cubic KMgF₃(100) on top of tetragonal AgAuF₄(100); r2SCAN+rVV10; ideal work of separation 0.551 J/m²; shortest nearest-neighbor distance across the interface 2.03 Å; interfacial dipole shift -0.558 eV
hexagonal Nb₄AlC₃(0001) on top of orthorhombic Zr₃N₄(100); r2SCAN+rVV10 (remark: this method failed a lab check: work of separation); ideal work of separation 3.27 J/m²